Computed values

[HSEsol] Mg5ZnO6 (P-4m2), (110) slab, 11.9 Å thick film: IP = 6.1 eV
[PET-OMAD-S (machine-learned potential)] CuGeP2 (I-42d), (110) slab, 7.5 Å thick film: E_surf = 0.9 J m-2